First-principles data

[HSE06 on r²SCAN geometries] low-density amorphous InGaZnO4 (5.24 g/cm³), O atom (bonded to 1 In, 1 Ga and 1 Zn at 1.81 to 2.10 Å), defect-free quenched configuration #1 (remark: such values missed their lab check; a learned potential made the glass): ¹⁷O quadrupolar coupling constant C_Q = 5.45 MHz